OSG (SiCOH) with two methyl groups per three Si atoms (modeled as Si₂₇C₁₈O₄₅H₅₄), reaction Si-CH3 + H2O → Si-OH + CH4 of one molecule with one Si-CH3 bond, attack on Si bonded to 3 O and 1 C, cleaving one 1.84 Å bond to C that carries 3 H and 1 Si, at 107°, 112° and 113° to that bond, site chosen for low product energy; transition-state theory on r2SCAN+rVV10 (remark: not checked against measurements; the glass is a bond-switching model; no tunnelling or back reaction); log10 of the prefactor in s⁻¹ (including the zero-point term, 900 °C): 12.3
amorphous Si₃₆F₈O₆₈ representing fluorosilicate glass (SiOF) with 7 at.% F, reaction Si-F + HF → Si-F + HF of one molecule with one Si-F bond, at one 1.58 Å bond picked for a low transition state, with the attacked Si bonded to F at 1.58, O at 1.60, O at 1.61 and O at 1.61 Å, and the leaving F to Si at 1.58 Å, the 1st of 2 such; transition-state theory on r2SCAN+rVV10 (remark: not checked against measurements; the glass is a bond-switching model; no tunnelling or back reaction); log10 of the prefactor in s⁻¹ (including the zero-point term, 900 °C): 12.3
low-density amorphous SiO₂ network, reaction Si-O + H2O → Si-OH + H-O of one molecule with one Si-O bond, one bond chosen as representative, 1.61 Å long, coordination 4 O at the attacked Si and 2 Si at the leaving O, angle at that O 146°; transition-state theory on r2SCAN+rVV10 (remark: not checked against measurements; the glass is a bond-switching model; no tunnelling or back reaction); log10 of the prefactor in s⁻¹ (including the zero-point term, 900 °C): 10.8
phosphosilicate glass (P/Si molar ratio 0.125, simulated as Si₃₂P₄O₇₄), reaction Si-O + H2 → Si-H + H-O of one molecule with one Si-O bond, one bond chosen as representative, 1.63 Å long, coordination 4 O at the attacked Si and 2 Si at the leaving O, angle at that O 130°; transition-state theory on r2SCAN+rVV10 (remark: not checked against measurements; the glass is a bond-switching model; no tunnelling or back reaction); log10 of the prefactor in s⁻¹ (including the zero-point term, 900 °C): 9.0
organosilicate glass (SiCOH) with CH3/Si = 1/3 (Si₃₀C₁₀O₅₅H₃₀ model), reaction Si-CH3 + NH3 → Si-NH2 + CH4 of one molecule with one Si-CH3 bond, single typical site: bond length 1.83 Å, Si under attack with 3 O and 1 C neighbors, departing C with 3 H and 1 Si neighbors and angles to the bond of 108°, 112° and 113°; transition-state theory on r2SCAN+rVV10 (remark: not checked against measurements; the glass is a bond-switching model; no tunnelling or back reaction); log10 of the prefactor in s⁻¹ (including the zero-point term, 900 °C): 12.2
hydrogenated amorphous silicon nitride (a-SiN:H, 20 at.% H, Si₄₄N₆₂H₂₆ supercell), reaction Si-H + H2S → Si-SH + H2 of one molecule with one Si-H bond, single site chosen for low TS energy, bond length: 1.48 Å, attacked Si coordination: 1 H + 3 N, leaving H coordination: 1 Si; transition-state theory on r2SCAN+rVV10 (remark: not checked against measurements; the glass is a bond-switching model; other bonds change too; no tunnelling or back reaction); log10 of the prefactor in s⁻¹ (including the zero-point term, 25 °C): 12.4; log10 of the rate constant in s⁻¹ (once the molecule is beside the bond, 400 °C): -1.7; log10 of the rate per bond in s⁻¹ (in equilibrium with the gas at 1 bar, 400 °C): -3.1; log10 of the prefactor in s⁻¹ (including the zero-point term, 400 °C): 12.1; log10 of the rate constant in s⁻¹ (once the molecule is beside the bond, 900 °C): 4.1; log10 of the rate per bond in s⁻¹ (in equilibrium with the gas at 1 bar, 900 °C): 0.6
hydrogenated amorphous SiC with 42 atomic percent hydrogen (simulated as Si₄₀C₄₄H₆₀), reaction Si-Si + H2O → Si-OH + H-Si of one molecule with one Si-Si bond, one typical site, d(Si–Si) = 2.4 Å, attacked Si coordination 1 H + 1 C + 2 Si, leaving Si coordination 3 C + 1 Si, angles to the bond at the leaving atom 89°, 111°, 119°; transition-state theory on r2SCAN+rVV10 (remark: not checked against measurements; the glass is a bond-switching model; no tunnelling or back reaction); log10 of the prefactor in s⁻¹ (including the zero-point term, 900 °C): 11.7
a-SiCN:H (21 at.% H, Si₄₆N₃₂C₂₆H₂₈), reaction Si-C + HF → Si-F + H-C of one molecule with one Si-C bond, single typical site: bond length 1.91 Å, Si under attack with 2 N and 2 C neighbors, departing C with 1 H and 3 Si neighbors and angles to the bond of 97°, 112° and 127°; transition-state theory on r2SCAN+rVV10 (remark: not checked against measurements; the glass is a bond-switching model; no tunnelling or back reaction); log10 of the prefactor in s⁻¹ (including the zero-point term, 25 °C): 13.6; log10 of the prefactor in s⁻¹ (including the zero-point term, 400 °C): 13.0; log10 of the prefactor in s⁻¹ (including the zero-point term, 900 °C): 12.8
amorphous SiO2 with one OH group to six Si (modelled as Si36O75H6), reaction Si-O + H2O → Si-OH + H-O of one molecule with one Si-O bond, at one 1.62 Å bond picked as typical, with the attacked Si bonded to 4 O, and the leaving O to 2 Si at an angle of 142° to the bond; transition-state theory on r2SCAN+rVV10 (remark: not checked against measurements; the glass is a bond-switching model; no tunnelling or back reaction); log10 of the prefactor in s⁻¹ (including the zero-point term, 900 °C): 12.4
a-MgSiO₃, reaction Mg-O + H2O → Mg-OH + H-O of one molecule with one Mg-O bond, for one 1.91 Å bond chosen for a low-energy transition state, attacked Mg bonded to 5 O, leaving O bonded to 1 Si and 2 Mg at 88° and 170° to that bond; transition-state theory on r2SCAN+rVV10 (remark: not checked against measurements; a learned potential made the glass; other bonds change too; includes the molecule's move from another atom, where it may react more easily; the attacked bond doesn't fully break; no tunnelling or back reaction); log10 of the prefactor in s⁻¹ (including the zero-point term, 25 °C): 13.5; log10 of the prefactor in s⁻¹ (including the zero-point term, 400 °C): 13.3; log10 of the prefactor in s⁻¹ (including the zero-point term, 900 °C): 13.3
a-SiCN:H (39 at.% H, Si₃₆N₂₂C₂₈H₅₄), reaction Si-H + HBr → Si-Br + H2 of one molecule with one Si-H bond, one representative 1.49 Å bond, attacked Si coordinated by 2 H and 2 C, leaving H by 1 Si; transition-state theory on r2SCAN+rVV10 (remark: not checked against measurements; the glass is a bond-switching model; no tunnelling or back reaction); log10 of the prefactor in s⁻¹ (including the zero-point term, 25 °C): 12.6; log10 of the rate constant in s⁻¹ (once the molecule is beside the bond, 400 °C): 2.3; log10 of the rate per bond in s⁻¹ (in equilibrium with the gas at 1 bar, 400 °C): -1.9; log10 of the prefactor in s⁻¹ (including the zero-point term, 400 °C): 12.5; log10 of the rate constant in s⁻¹ (once the molecule is beside the bond, 900 °C): 6.7; log10 of the rate per bond in s⁻¹ (in equilibrium with the gas at 1 bar, 900 °C): 1.6
borophosphosilicate glass with three B and two P to 14 Si (modelled as Si28B6P4O75), reaction B-O + HCl → B-Cl + H-O of one molecule with one B-O bond, at one 1.37 Å bond picked for a low transition state, with the attacked B bonded to 3 O, and the leaving O to 1 B and 1 Si at an angle of 118° to the bond; transition-state theory on r2SCAN+rVV10 (remark: not checked against measurements; the glass is a bond-switching model; the attacked bond doesn't fully break; no tunnelling or back reaction); log10 of the prefactor in s⁻¹ (including the zero-point term, 25 °C): 12.8; log10 of the rate constant in s⁻¹ (once the molecule is beside the bond, 400 °C): 2.7; log10 of the rate per bond in s⁻¹ (in equilibrium with the gas at 1 bar, 400 °C): -0.3; log10 of the prefactor in s⁻¹ (including the zero-point term, 400 °C): 12.6; log10 of the rate constant in s⁻¹ (once the molecule is beside the bond, 900 °C): 6.9; log10 of the rate per bond in s⁻¹ (in equilibrium with the gas at 1 bar, 900 °C): 2.3